| crystal | symmetry | functional | remark | result |
|---|---|---|---|---|
| Lu2Si2O7 | Fd-3m | OFR2 | - | hole effective mass (harmonic mean over directions) 1.353 m₀ |
| Zn2HgSbI3 | Pm | DFT (PBEsol) | doubtful: the gap is so narrow that the bands may be inverted | hole effective mass (harmonic mean over directions) 0.109 m₀ |
| Al2SnSi3O11 | P1 | optB88-vdW | - | hole effective mass (harmonic mean over directions) 3.746 m₀ |
| In2Te5 (diindium pentatelluride) | I4/m | r2SCAN meta-GGA | - | hole effective mass (harmonic mean over directions) 0.528 m₀; maximum zone-centre vibrational frequency of the computational cell 191.3 cm^-1 |
| CaMgGe | F-43m | TASK | - | hole effective mass (harmonic mean over directions) 0.969 m₀ |
| NaTlS | P3m1 | SCAN+rVV10 | - | hole effective mass (harmonic mean over directions) 0.741 m₀ |
| RbMgInCl6 | P312 | DFT (PBEsol) | doubtful | hole effective mass (harmonic mean over directions) 2.274 m₀ |
| ordered InP0.4As0.6 | I-4m2 | r2SCAN+D3(BJ) | - | hole effective mass (harmonic mean over directions) 0.095 m₀ |